monoclinic hafnium oxide [P21/c, #14], In–Ti defect pair (In_Hf–Ti_Hf), charge 0, spin 1/2, about C1 symmetry, nucleus: In with 7 O at 2.10 to 2.40 Å, part of the defect, 2.34 Å from the atom with the most spin by HSE06 (remark: a lower, rearranged state exists) → CQ(¹¹⁵In) 131 MHz, asymmetry parameter of the electric-field-gradient (EFG) tensor 0.65, spin-up minus spin-down electron count in the atom's Voronoi cell -0.003 electrons, s-projected spin magnetization within the atom's PAW sphere -0.002 electrons, spin-up minus spin-down p occupation in the atom's PAW sphere -0.003 electrons, d-orbital spin population in the atom's PAW sphere -0.001 electrons
amorphous Ga-Zn-O with Ga:Zn = 1:1, Ga atom (with a share of the trapped electrons; neighbours O at 1.86, 1.93 and 2.02 Å; nearest metal Zn at 2.50 Å; 3.48 Å from the defect) at interstitial H (charge -1; as a hydroxyl; nearest metals Zn at 2.4 Å, Zn at 2.4 Å, Zn at 2.6 Å, Zn at 2.7 Å and Zn at 3.2 Å) by r2SCAN ΔSCF (remark: not checked against measurements; a learned potential made the glass; metals trap two of the electrons; includes a lasting rearrangement of the glass; without the cell's charged background, about 0.2 eV higher per unit of positive charge) → Ga 2p binding energy relative to the average for gallium in the defect-free film -0.87 eV
gas-phase reaction Rh(C5H5)(C4H6) + CH3SH → Rh(CH2CHCHCH2)(CH3S) + C5H6 by ωB97X-D3(BJ) → distance between the newly bonded Rh and S atoms in the first product 2.24 Å, Mayer bond order between the newly bonded Rh and S atoms in the first product 0.87, Hirshfeld charge q(Rh) in the first product 0.26 e, d(H–C) of the new bond in the second product 1.11 Å, MBO of the newly formed H–C bond in product 2 0.92
hexagonal tungsten carbide [P-6m2, #187], Fe atom occupying a W lattice site by RPBE on r2SCAN geometries (remark: not checked against measurements) → heat of solution of iron (references: bulk Fe and bulk W) 1.96 eV
bare Co(0001), Hf atom (bonded to 4 I, and to 3 Co of the surface) of intact adsorbed HfI4, coverage 1.19 per nm² by PBEsol ΔSCF on r2SCAN+rVV10 geometries (remark: its lab check passed, but had no case like this; its calibration, in a metal, may not carry over; about the mean of a spin-split line; less sure for a transition metal in a compound) → BE(Hf 4f7/2) relative to the Fermi edge with single-line experimental calibration 15.33 eV
amorphous 1:3:2 indium-gallium-zinc oxide, Zn atom (bonded to 5 O; 3.43 Å from the defect) at an O vacancy (charge +2; the missing O was bonded to 2 Ga and 1 Zn; nearest metals Ga at 1.9 Å, Zn at 2.6 Å, Ga at 2.6 Å, Ga at 3.3 Å and Zn at 3.4 Å) by r2SCAN (remark: not checked against measurements; a learned potential made the glass; without the cell's charged background, about 0.2 eV higher per unit of positive charge; with the core hole its sign may differ) → initial-state ΔBE(Zn 1s) vs. the Zn mean in the defect-free film 0.12 eV, initial-state ΔBE(Zn 1s) vs. the same atom without the defect 0.05 eV
gaseous Ru(OH)(SH)F4 by ωB97X-D3(BJ) (remark: spin-contaminated) → electric dipole magnitude 3.74 D
InGaZnO4 (amorphous, quench rate = 3 K/ps), Zn atom (bonded to 4 O; 2.63 Å from the defect) at interstitial H (charge -1; as a hydroxyl; nearest metals Ga at 2.4 Å, Ga at 2.4 Å, Zn at 2.6 Å, Ga at 3.2 Å and Ga at 3.3 Å) by LAK on r2SCAN geometries (remark: such values missed their lab check; a learned potential made the glass; it may ionize in a larger cell; metals trap two of the electrons, and in HSE06 such forms are almost never as stable as charge +1) → electric quadrupole interaction constant C_Q(⁶⁷Zn) -17.3 MHz
reaction SiH3CH3* → SiH2CH3* + H* on Si-terminated MnP-type RhSi(011) (axes b < a < c) precovered with 8.8 CH3 per nm², in-plane cell area 1.58 nm² by r2SCAN+rVV10//rev-vdW-DF2 (remark: the same calculation in rev-vdW-DF2 missed its lab check on clean surfaces' barriers; the layer rearranges into a lower form than its reference; the layer has a lower arrangement that the search missed; the barrier may be too high, as the path starts above the reactants' lowest state; counts from the reactant's rearranged layer; the top may be too high, as its layer is in a higher form than the reactant's; the search may have missed a lower arrangement of the layer) → energy barrier for the surface reaction from the adsorbed initial state 1.21 eV
wurtzite aluminum nitride [P63mc, #186], Zn–Zn defect pair (Zn_Al–Zn_Al), charge +1, spin 3/2, about Cs symmetry, nucleus: Al with 4 N at 1.88 to 1.89 Å, 3.73 Å from the atom with the most spin, mean of 2 alike by HSE06 (remark: rough, as it's sensitive to the k-mesh; the isotropic part lacks core polarization) → smallest-magnitude principal component of A(²⁷Al) -5.26 MHz, intermediate-magnitude principal value of the ²⁷Al hyperfine tensor -7.14 MHz, aluminum-27 A-tensor principal value with the largest magnitude -7.25 MHz
Sr and Zr co-doped wurtzite AlN (25% and 25% of cation sites, respectively), stress-free, one Al24Sr12Zr12N48 SQS, most favourable unconstrained ferroelectric reversal path identified in a cell of 48 f.u. by PBEsol (remark: not checked against measurements; the path passes a structure below both polar states) → transition-state energy for polarization switching, relative to the initial polar state 14.4 meV per formula unit
amorphous In-Ga oxide (In:Ga = 1:5), O atom (bonded to 1 In and 2 Ga; 3.91 Å from the defect) at an O vacancy (charge +2; the missing O was bonded to 3 Ga; nearest metals Ga at 2.1 Å, Ga at 2.3 Å, Ga at 2.7 Å, Ga at 2.7 Å and Ga at 3.8 Å) by HSE06 on r2SCAN geometries (remark: such values missed their lab check; a learned potential made the glass) → ¹⁷O quadrupole coupling C_Q (eQV_zz/h) 5.50 MHz
the transition state in the aqueous oxidation of the Ge-Ge bond of Ge(OH)2-Ge on an edge of a ten-atom cage cut from germanium and capped with H, as on a (100) face (a cluster model of germanium) by H2O2, 3 further explicit waters, etchant at 1 mol/L, one-step oxidation; at this point: 2 Ge-O bonds form, Ge-Ge breaks and O-O breaks by B3LYP-D4/C-PCM → Ge–Ge_LG distance (LG: leaving group) 2.540 Å, magnitude of the imaginary wavenumber 359 1/cm, Ge···O distance for the bond being formed 2.046 Å, angle θ between the incipient bond and the bond to the leaving group (LG) 71 degrees
reactant complex (RC) for the ligand-exchange reaction TiH2F2 + AlH3 → TiH3F + AlH2F in the gas phase, 2S+1 = 1 by ωB97M-V//ωB97X-D3(BJ) (remark: not checked against measurements) → relative enthalpy ΔH at 298 K (isolated reactants taken as zero) -138.7 kJ mol⁻¹
individual In atom on the (10-10) surface of Ru by transition-state theory on RPBE with PBEsol's prefactor (remark: the same calculation in r2SCAN+rVV10 missed its lab check on barriers; the slab's magnetism may be an artefact; only a scale, as the barrier is under 3 kT) → per-path rate constant for hopping in the lowest-barrier direction at 400 °C 2e+11 s⁻¹
wurtzite gallium nitride [P63mc, #186], O–vacancy defect pair (O_N–V_N), charge +1, spin 1/2, about Cs symmetry, nucleus: N with 4 Ga at 1.94 to 1.97 Å, 1.96 Å from the atom with the most spin, mean of 2 alike by HSE06 → spin-up minus spin-down p occupation in the atom's PAW sphere 0.013 electrons